Simulation summary

| Formula | Symmetry | System | Functional | Electron affinity [eV] |
|---|---|---|---|---|
| SrAuP | P213 | (001) surface, 9.8 Å film | DFT (PBEsol) | 3.6 |
| Al5P2Sb3 | Imm2 | (100) slab, d_slab = 8.3 Å | DFT (PBEsol) | 4.3 |